Calculated properties

AlH3/Ni(111) by RPBE//rev-vdW-DF2 (remark: the same calculation in rev-vdW-DF2 missed its lab check) => adsorbate binding energy (negative = attractive) -1.70 eV, formation energy with respect to solid Al and gas-phase H2 -0.40 eV
amorphous Al2O3 with 7.2 OH per nm², reaction O-[C3H9Si]* + MoO2Cl2 → O-MoO2Cl* + [C3H9Si]Cl at a full inhibitor layer of (diethylamino)trimethylsilane (bound by SiMe3(NEt2) + H* → SiC3H9* + C4H11N; 2.7 per nm²), less one molecule per cell,, 1.11 nm² cell, gas at 10 Pa by transition-state theory on ωB97M-V//r2SCAN+rVV10 (remark: not checked against measurements; one patch of a glass that a learned potential made; the slab has a lower form; with estimated vibrations) => common logarithm of the net per-site reaction rate in s⁻¹ at 250 °C, competition from other reactions ignored -4.3, common logarithm of the net per-site reaction rate in s⁻¹ at 400 °C, competition from other reactions ignored -3.7, common logarithm of the net per-site reaction rate in s⁻¹ at 550 °C, competition from other reactions ignored -3.3
abstraction MoO2Cl2(g) + SiCl3(g) → MoO2Cl(g) + SiCl4(g) by CCSD(T)//ωB97X-D3(BJ) (remark: the same calculation in ωB97M-V missed its lab check on transition metals' reaction enthalpies) => H(products) − H(reactants) at 298 K -49.1 kJ/mol
an extra Ru atom in amorphous Nb2O5, charge +1, Fermi level at mid-gap, mean over cells' lowest sites by DD-PBE0 on r2SCAN geometries (remark: not checked against measurements; a learned potential made the glass; charge or spin leaves the guest in some cells; an electronic state is unsure) => E_sol (ref. free Ru atom) -4.95 eV